According to DFT (PBEsol), Sc2InYN4 [P2/m] has a B0 of 190 GPa.
At the BEEF-vdW level, Ca4BiS2Br [I4/mmm] shows a B0 of 39 GPa.